Simulation summary

CrGa3Ni12 (P4/mmm) was studied in DFT (r2SCAN), where its volume dependence of the magnetic moment, ∂ln m/∂ln V equals 1.94 and its bulk modulus under hydrostatic loading equals 202 GPa.
Sc3Al (P63/mmc) was studied in DFT (r2SCAN), where its volume dependence of the magnetic moment, ∂ln m/∂ln V equals 1.08 and its bulk modulus under hydrostatic loading equals 68.7 GPa.
Within DFT (r2SCAN), Ag3F8Sn (C222) is found to have a volume dependence of the magnetic moment, ∂ln m/∂ln V of 0.00 and a bulk modulus under hydrostatic loading of 21.9 GPa.
Mn2Si2Tb (I4/mmm) was studied in DFT (r2SCAN) (remark: 4f moments left out), where its volume dependence of the magnetic moment, ∂ln m/∂ln V equals 1.36 and its bulk modulus under hydrostatic loading equals 84.2 GPa.
Within DFT (r2SCAN), OY3 (P6_322) is found to have a volume dependence of the magnetic moment, ∂ln m/∂ln V of -0.22 and a bulk modulus under hydrostatic loading of 69.6 GPa.
B2Fe2Gd (I4/mmm) was studied in DFT (r2SCAN), where its volume dependence of the magnetic moment, ∂ln m/∂ln V equals 0.25 and its bulk modulus under hydrostatic loading equals 134 GPa.
Co4MgP2 (P4_2/mnm) was studied in DFT (r2SCAN), where its volume dependence of the magnetic moment, ∂ln m/∂ln V equals 4.24 and its bulk modulus under hydrostatic loading equals 176 GPa.
Ge6Os7Yb4 (Im-3m) was studied in DFT (r2SCAN), where its volume dependence of the magnetic moment, ∂ln m/∂ln V equals 0.27 and its bulk modulus under hydrostatic loading equals 178 GPa.
Within DFT (r2SCAN), In5Mg4Ti (P4/mmm) is found to have a volume dependence of the magnetic moment, ∂ln m/∂ln V of 1.64 and a bulk modulus under hydrostatic loading of 54.4 GPa.
Fe16Hf6Si7 (Fm-3m) was studied in DFT (r2SCAN), where its volume dependence of the magnetic moment, ∂ln m/∂ln V equals 1.39 and its bulk modulus under hydrostatic loading equals 157 GPa.
Within r2SCAN+U, Fe3O16P4 (P2_1/c) is found to have a volume dependence of the magnetic moment, ∂ln m/∂ln V of 0.45 and a bulk modulus under hydrostatic loading of 35.7 GPa.
Mn2Ni3Zn (P4/mmm) was studied in DFT (r2SCAN), where its volume dependence of the magnetic moment, ∂ln m/∂ln V equals 0.42 and its bulk modulus under hydrostatic loading equals 156 GPa.
Within DFT (r2SCAN), B2Cr5Si (I4/mcm) is found to have a volume dependence of the magnetic moment, ∂ln m/∂ln V of 3.39 and a bulk modulus under hydrostatic loading of 163 GPa.
Within DFT (r2SCAN), AlCr2V2 (R-3m) is found to have a volume dependence of the magnetic moment, ∂ln m/∂ln V of 3.42 and a bulk modulus under hydrostatic loading of 97.9 GPa.
Ga2Zr3 (P4/mbm) was studied in DFT (r2SCAN), where its volume dependence of the magnetic moment, ∂ln m/∂ln V equals 2.61 and its bulk modulus under hydrostatic loading equals 115 GPa.
Within DFT (r2SCAN), Sn2TaTi5 (I4/mmm) is found to have a volume dependence of the magnetic moment, ∂ln m/∂ln V of 1.84 and a bulk modulus under hydrostatic loading of 127 GPa.
Within DFT (r2SCAN), Al4Fe3 (I4/mmm) is found to have a volume dependence of the magnetic moment, ∂ln m/∂ln V of 0.74 and a bulk modulus under hydrostatic loading of 141 GPa.
BiFeY4 (C2/c) was studied in DFT (r2SCAN), where its volume dependence of the magnetic moment, ∂ln m/∂ln V equals 0.35 and its bulk modulus under hydrostatic loading equals 43.9 GPa.
Pt9VZn2 (P4/mmm) was studied in DFT (r2SCAN), where its volume dependence of the magnetic moment, ∂ln m/∂ln V equals 3.58 and its bulk modulus under hydrostatic loading equals 243 GPa.
Cr3Si-type HgTi3 was studied in DFT (r2SCAN), where its volume dependence of the magnetic moment, ∂ln m/∂ln V equals 5.50 and its bulk modulus under hydrostatic loading equals 122 GPa.
Within DFT (r2SCAN), CoFeSc4 (P4/mmm) is found to have a volume dependence of the magnetic moment, ∂ln m/∂ln V of 1.52 and a bulk modulus under hydrostatic loading of 67.9 GPa.
Within DFT (r2SCAN), Sn4Ti7 (R-3m) is found to have a volume dependence of the magnetic moment, ∂ln m/∂ln V of 3.30 and a bulk modulus under hydrostatic loading of 103 GPa.
Within DFT (r2SCAN), Hf3MnN (Cmcm) is found to have a volume dependence of the magnetic moment, ∂ln m/∂ln V of 1.10 and a bulk modulus under hydrostatic loading of 135 GPa.
Co3Sc4 (R-3m) was studied in DFT (r2SCAN), where its volume dependence of the magnetic moment, ∂ln m/∂ln V equals 2.95 and its bulk modulus under hydrostatic loading equals 78.2 GPa.
AlGe2La6 (Immm) was studied in DFT (r2SCAN), where its volume dependence of the magnetic moment, ∂ln m/∂ln V equals 1.48 and its bulk modulus under hydrostatic loading equals 41.3 GPa.
C15 Co2Lu was studied in DFT (r2SCAN), where its volume dependence of the magnetic moment, ∂ln m/∂ln V equals 1.33 and its bulk modulus under hydrostatic loading equals 128 GPa.
CrFe2 (P-3m1) was studied in DFT (r2SCAN), where its volume dependence of the magnetic moment, ∂ln m/∂ln V equals 1.41 and its bulk modulus under hydrostatic loading equals 190 GPa.
Hf4MnIn3 (P4/mmm) was studied in DFT (r2SCAN), where its volume dependence of the magnetic moment, ∂ln m/∂ln V equals 1.25 and its bulk modulus under hydrostatic loading equals 103 GPa.
TiRuRh6 (P4/mmm) was studied in DFT (r2SCAN), where its volume dependence of the magnetic moment, ∂ln m/∂ln V equals 2.82 and its bulk modulus under hydrostatic loading equals 266 GPa.
Ho6Co2Ga (Immm) was studied in DFT (r2SCAN) (remark: 4f moments left out), where its volume dependence of the magnetic moment, ∂ln m/∂ln V equals 4.96 and its bulk modulus under hydrostatic loading equals 57.9 GPa.
Mg3Rh5 (Cmmm) was studied in DFT (r2SCAN), where its volume dependence of the magnetic moment, ∂ln m/∂ln V equals 9.02 and its bulk modulus under hydrostatic loading equals 152 GPa.
GaMn2Zr3 (P4/mmm) was studied in DFT (r2SCAN), where its volume dependence of the magnetic moment, ∂ln m/∂ln V equals 0.82 and its bulk modulus under hydrostatic loading equals 94.2 GPa.